{"formula": "atomic N adsorbed on clean Ir(111)", "case": "0.98 adsorbates per nm²", "xc": "r²SCAN+rVV10", "d_min(N_ads-Ir_surf) [Å]": 1.94}